formula & symmetry & system & theory & static dielectric constant used in AMSET & effective polar phonon frequency in energy units [meV] \\
\hline
CuCsO & Pnma, No. 62 & temperature: 600, bands: hse06, carriers: holes, doping: 19 & phonons at Γ and the response to a field (r²SCAN+U) & 7.9 & 17 \\